DFT results

V4In2CN (space group P-3m1), (10-10) surface, 12.9 Å film
functional: MACE-MPA-0 (machine-learned potential)
surface energy: 1.88 J/m²

Ba2InSnAs (space group P21/m)
functional: PBEsol
computed band gap: 0.00 eV

monoclinic Y<sub>2</sub>GaSnGe (space group P2<sub>1</sub>/m)
functional: HSE06
density of states within about 0.4 eV of the Fermi level: 0.406 states/eV per atom

rhombohedral IrPd<sub>3</sub>As<sub>8</sub> (space group R-3), Sb-on-As substitution (Sb<sub>As</sub>) (next to 1 As and 3 Pd), site fraction 1/16
functional: N12
density of states within about 0.4 eV of the Fermi level: 0.333 states/eV per atom

hexagonal TiZn<sub>3</sub> (space group P6<sub>3</sub>/mmc), (0001) slab, slab thickness = 10.7 Å
functional: HSE06
computed band gap: 0.00 eV

tetragonal SrGaAlS<sub>4</sub> (space group P4/nbm), (101) slab, slab thickness = 9.2 Å
functional: LAK
ionization energy: 6.34 eV

hexagonal MgCN<sub>2</sub> (space group P6<sub>3</sub>/mmc), (11-20) slab, slab thickness = 8.1 Å
functional: vdW-DF-cx
computed band gap: 2.96 eV

ordered InSe<sub>0.75</sub>S<sub>0.25</sub>, Cl-on-Se substitution (Cl<sub>Se</sub>) (site 3 of 3) in a sheet, site fraction 1/12
functional: MACE-MPA-0 (machine-learned potential)
substitution energy: -0.49 eV

AlB2P3 (space group Pmm2), neutral P vacancy (next to 4 B), 48-atom cell
functional: r²SCAN
mean outward shift of the defect site's first shell of neighbours: 0.432 Å
largest shift of a host atom: 0.471 Å

tetragonal ScSbTe (space group I4/mmm), Br-on-Te substitution (Br<sub>Te</sub>), site fraction 1/10
functional: LDA
remark: doubtful: it includes the strain energy of another functional's geometry
substitution energy: -1.04 eV

monoclinic Ni<sub>3</sub>Si<sub>4</sub> (space group C2/m), (010) slab, slab thickness = 5.4 Å
functional: r²SCAN
density of states within about 0.2 eV of the Fermi level: 0.362 states/eV per atom

tetragonal NbPd<sub>5</sub>Ag<sub>2</sub> (space group I4/mmm), Au-on-Pd substitution (Au<sub>Pd</sub>) (next to 4 Ag, 2 Nb and 6 Pd), site fraction 1/20
functional: r²SCAN
substitution energy: 0.23 eV

tetragonal BaZnIn<sub>3</sub> (space group I4mm), (100) slab, slab thickness = 4.7 Å
functional: SCAN+rVV10
density of states within about 0.2 eV of the Fermi level: 0.521 states/eV per atom

Cs2RuCl6 (space group Fm-3m), (110) surface, 14.3 Å film
functional: r2SCAN+D3(BJ)
magnetic moment: 0.22 μB per atom

orthorhombic ordered Ge<sub>2.5</sub>Si<sub>1.5</sub>C (space group Imm2), (100) slab, slab thickness = 3.6 Å
functional: HSE06
remark: doubtful: it includes the strain energy of another functional's geometry
surface energy: 1.00 J/m²

orthorhombic Pt<sub>5</sub>AgZn<sub>6</sub> (space group Cmmm), (010) slab, slab thickness = 6.0 Å
functional: WC
computed band gap: 0.00 eV